First-principles data

1. RbZn2Br5 (C2): GGA-PBEsol atomic volume 31.9 Å³ per atom
2. Rb2Au6SnSi (R3m): r²SCAN (remark: doubtful: two programs disagree under PBEsol) refractive index at a wavelength of 193 nm 1.190
3. Li2CdSnS4 (I-42m): PBEsol+D3(BJ) bulk modulus 45 GPa
4. antiperovskite Sr3SnO: r²SCAN G_Hill 39.52 GPa, E_Hill 93.28 GPa, C11 96.67 GPa, C12 24.58 GPa, C44 42.02 GPa, Poisson's ratio (Voigt–Reuss–Hill average) 0.180
5. SbAs5S3Se6 (Cm), +3% uniaxial strain along [100]: r2SCAN+D3(BJ) longest S–neighbour distance in the first coordination sphere 3.117 Å, mean ε_trans -0.164 %
6. Mn4VFeTi2N2 (I4/mmm): TASK (remark: doubtful) net spin moment 1.29 μ_B/atom
7. carbon dioxide (Pa-3): r2SCAN+D4 calculated band-gap energy 7.50 eV
8. AuInSn (C2/m): PET-OMat-S (machine-learned potential) bulk modulus 47 GPa
9. Li9BiSb2 (Immm), (001) in-plane biaxial strain of +0.75%: GW (G0W0@r2SCAN) calculated minimum direct energy gap 1.318 eV
10. YSc3Pd8Cu4 (Immm): GGA-PBEsol density of states within about 0.4 eV of the Fermi energy 0.327 states/eV per atom
11. HfZr6N7 (R-3m), at 9 GPa: GGA-PBEsol density of states within about 0.4 eV of the Fermi energy 0.313 states/eV per atom
12. LiTlTiF6 (P312): SevenNet-0 (machine-learned potential) bulk modulus 25 GPa